Calculated properties

Ge (Fd-3m) with Mn on 1.56% of the Ge sites (6.8×10²⁰ cm⁻³), periodic array of neutral dopants, at the undoped r2SCAN lattice, no spin-orbit coupling, conduction band edge taken at L by LAK on r²SCAN geometries (remark: not checked against measurements; its carriers are neither clearly free nor bound) -> position of the Γ conduction-band minimum relative to E<sub>c</sub> before doping 0.032 eV, change in Γ-valley energy upon doping, measured from the conduction band edge 0.008 eV, energy of the Δ valley (0.81 of the way from Γ to X) above the conduction band minimum in the undoped host 0.301 eV, Δ(E<sub>valley</sub> − E<sub>c</sub>), doped minus undoped, for the CB valley at 0.81 of Γ→X -0.060 eV
Se-substituted GaAlAs<sub>2</sub> (P-4m2, 3.12% of As atoms replaced, dopant density 6.8×10²⁰ cm⁻³), ordered alloy, periodic array of neutral dopants, at the undoped r2SCAN lattice, no spin-orbit coupling by TASK on r²SCAN geometries (remark: not checked against measurements) -> position of the Γ conduction-band minimum relative to E<sub>c</sub> before doping 0.160 eV, change in Γ-valley energy upon doping, measured from the conduction band edge -0.002 eV, conduction valley energy at k = 0.94·M (from Γ) relative to the CBM in the undoped host 0.352 eV, change on doping in the energy of the conduction valley at 0.94 of the way from Γ to M relative to the band edge 0.020 eV
heavily doped Ge (Fd-3m) with Be substituting for 0.781% of the host atoms (3.4×10²⁰ cm⁻³), periodic array of neutral dopants, at the undoped r2SCAN lattice, no spin-orbit coupling, conduction band edge taken at L by LAK on r²SCAN geometries (remark: not checked against measurements) -> position of the Γ conduction-band minimum relative to E<sub>c</sub> before doping 0.032 eV, change in Γ-valley energy upon doping, measured from the conduction band edge 0.007 eV, energy of the Δ valley (0.81 of the way from Γ to X) above the conduction band minimum in the undoped host 0.300 eV, Δ(E<sub>valley</sub> − E<sub>c</sub>), doped minus undoped, for the CB valley at 0.81 of Γ→X -0.002 eV
Zn-substituted GaAlAs<sub>2</sub> (P-4m2, 6.25% of Al atoms replaced, dopant density 6.8×10²⁰ cm⁻³), ordered alloy, periodic array of neutral dopants, at the undoped r2SCAN lattice, no spin-orbit coupling by r2SCAN meta-GGA (remark: not checked against measurements) -> position of the Γ conduction-band minimum relative to E<sub>c</sub> before doping 0.074 eV, change in Γ-valley energy upon doping, measured from the conduction band edge -0.005 eV, conduction valley energy at k = 0.94·M (from Γ) relative to the CBM in the undoped host 0.304 eV, change on doping in the energy of the conduction valley at 0.94 of the way from Γ to M relative to the band edge 0.022 eV
GaAlAs2 (P-4m2) with Mg on 3.12% of the Ga sites (3.4×10²⁰ cm⁻³), ordered alloy, periodic array of neutral dopants, at the undoped r2SCAN lattice, no spin-orbit coupling by LAK on r²SCAN geometries (remark: not checked against measurements) -> position of the Γ conduction-band minimum relative to E<sub>c</sub> before doping 0.144 eV, change in Γ-valley energy upon doping, measured from the conduction band edge -0.002 eV, conduction valley energy at k = 0.94·M (from Γ) relative to the CBM in the undoped host 0.248 eV, change on doping in the energy of the conduction valley at 0.94 of the way from Γ to M relative to the band edge -0.013 eV